{"formula": "Fe₃Ga₂Mn₃O₁₈Sc₄", "sg": "Cm, #8", "xc": "r2SCAN+U", "density ρ [g/cm^3]": 4.79}
{"formula": "Zn2ZrTiTe6", "sg": "Pm", "xc": "r2SCAN+rVV10", "E_form [eV per atom]": -0.75}
{"formula": "AlBiGe", "sg": "P1, #1", "xc": "r2SCAN+rVV10", "cell volume per atom [Å^3/atom]": 25.4}
{"formula": "Ge₂La₂Pt", "sg": "I4₁/amd, #141", "xc": "r2SCAN meta-GGA", "density ρ [g/cm^3]": 8.25, "decomposition energy ΔEd (compound minus competing phases) [meV/atom]": 30, "E_coh [eV per atom]": 5.34, "density of states at the Fermi level [per eV per atom]": 0.39}
{"formula": "CaNTeY", "sg": "R3m, #160", "xc": "r2SCAN+rVV10", "E_form [eV per atom]": -1.58}
{"formula": "Ca₂N₄TiV (101̄) surface", "sg": "P2₁/m, #11", "xc": "r2SCAN meta-GGA", "work function φ [eV]": 2.33}
{"formula": "NaNi4O8", "sg": "C2/m", "case": "(100) surface", "xc": "r2SCAN meta-GGA", "surface energy γ [J m-2]": 0.63}
{"formula": "GaMn₅Os₂", "sg": "P4̄m2, #115", "xc": "r2SCAN meta-GGA", "density ρ [g/cm^3]": 10.91, "decomposition energy ΔEd (compound minus competing phases) [meV/atom]": -6, "E_coh [eV per atom]": 4.54, "density of states at the Fermi level [per eV per atom]": 0.44}
{"formula": "KNi₂O₄", "sg": "P2₁/m, #11", "xc": "r2SCAN+U", "calculated Eg (direct) [eV]": 0.69}
{"formula": "ZrTaV2Se6", "sg": "P63", "xc": "r2SCAN+rVV10", "cell volume per atom [Å^3/atom]": 20.8}
{"formula": "CoHf2O5", "sg": "Cmc21", "xc": "r2SCAN+U", "density ρ [g/cm^3]": 7.69, "decomposition energy ΔEd (compound minus competing phases) [meV/atom]": 59}
{"formula": "BaAg4O3", "sg": "R-3m", "xc": "r2SCAN meta-GGA", "cell volume per atom [Å^3/atom]": 16.1}
{"formula": "AgHf₂Se₄", "sg": "C2/c, #15", "xc": "r2SCAN+rVV10", "E_form [eV per atom]": -1.29}
{"formula": "As₄F₂₄Fe₂O", "sg": "Pmc2₁, #26", "xc": "r2SCAN+U+rVV10", "E_form [eV per atom]": -2.24}
{"formula": "Ta5Re2Os8Al5", "sg": "I4/mmm", "case": "(116) surface", "xc": "r2SCAN meta-GGA", "surface energy γ [J m-2]": 3.36}
{"formula": "InS₅TaTl₂", "sg": "P1̄, #2", "xc": "r2SCAN meta-GGA", "E_form [eV per atom]": -0.79}